Calculated properties

Formula  Space group  Case  Method  Result
La₂Zn₅Al  Amm2, orthorhombic  -  r²SCAN+rVV10  density 6.52 g/cc; formation energy ΔE_cp relative to the most competing phases 25 meV/atom; cohesive energy per atom 2.97 eV atom⁻¹; electronic DOS g(E_F) 0.45 per eV per atom
BiSc(BO₃)₂  R-3, rhombohedral  -  r²SCAN  net magnetic moment μ 0.0 μB/atom
BaRhZn₃ (101)  Imma, orthorhombic  -  r²SCAN+rVV10  surface energy 1.0 J m-2
Pd2Ag4Zn  I4/mmm  -  r²SCAN  cell volume per atom 16 Å³ per atom
Sc3Mg3In2  R3m  -  r²SCAN+rVV10  cell volume per atom 22 Å³ per atom
Pd6CuTe  C2/m  (001) surface  the study of adsorption in BEEF-vdW (on RPBE's structures)  σ_BEEF-vdW(ΔE_ads(C)) 0.40 eV; BEEF-vdW ensemble standard deviation of the CH₃ adsorption energy 0.19 eV; standard deviation of E_ads(C) − E_ads(CH₃) over the BEEF-vdW ensemble 0.43 eV
BaRh₃Ge₂  Imma, orthorhombic  -  r²SCAN  calculated bandgap 0.0 eV
MnZr15O32  P1  -  r²SCAN, with HSE06's ε∞  static dielectric constant κ 26
ordered Hg₀.₇₅Cd₀.₂₅Te  P-43m, cubic  hydrogen interstitial (Hᵢ)  r²SCAN+rVV10  binding energy of a single interstitial H atom -1.48 eV; relaxation volume of one H interstitial 26.4 Å^3; change in the cell's net magnetic moment due to a single hydrogen interstitial 0.00 μ_B
Pb₁₅OsTe₂₄  P1, triclinic  -  r²SCAN+rVV10  density 7.86 g/cc; cohesive energy per atom 3.13 eV atom⁻¹
BiIn₂₄Al₇N₃₂ (-111)  P1, triclinic  -  r²SCAN  surface energy 1.4 J m-2
ZrGeSb  P4/nmm  -  r²SCAN  density 7.46 g/cc; formation energy ΔE_cp relative to the most competing phases 3 meV/atom; cohesive energy per atom 4.68 eV atom⁻¹; electronic DOS g(E_F) 0.32 per eV per atom